Computed values

We ran r2SCAN+rVV10 on a full inhibitor layer of octylphosphonic acid (bound by OctPO3H2 → PC8H18O3* + ½ H2) on clean (110) surface of tungsten (surface cell area 1.48 nm², 5.4 molecules nm⁻²) (remark: its electronic state is in doubt; some protons have moved) and found that its van der Waals surface coverage is 1, its maximum pinhole diameter is 0.2 Å and its mean height of the topmost atoms of the molecules above the surface is 14.0 Å. When an inhibitor layer of acetic acid (bound by AcOH + OH* → C2H3O2* + H2O) on amorphous SiO2 with 4.1 OH per nm² (1.45 nm² cell, 0.7 molecules per nm²) is calculated with r2SCAN+rVV10 (remark: one patch of a glass that a learned potential made; the slab has a lower form), the van der Waals surface coverage is 0.14, the maximum pinhole diameter is 11.4 Å and the mean height of the topmost atoms of the molecules above the surface is 2.2 Å.